monoclinic hafnia (space group No. 14), P-on-Hf substitution (P_Hf), overall spin moment 0 μB when the defect charge is +1, 1 μB when it is 0, metastable arrangement when it is 0; r2SCAN meta-GGA (remark: one charge is never the lowest (negative U); the host also self-traps holes; from an extrapolated curve; such barriers missed their lab check, and real ones can be far lower); hole capture barrier from Marcus theory (initial charge state 0): 2.29 eV
diamond cubic silicon, substitutional Pd impurity (Pd_Si), overall spin moment 0 μB when the defect charge is +2, 1 μB when it is +1; DD-r²SCAN (remark: such barriers missed their lab check, and real ones can be far lower); Marcus barrier height for electron trapping at the defect with charge +2: 2.02 eV; classical barrier for hole capture at charge state +1 (configuration-coordinate diagram): 0.02 eV; hole capture barrier from Marcus theory (initial charge state +1): 0.02 eV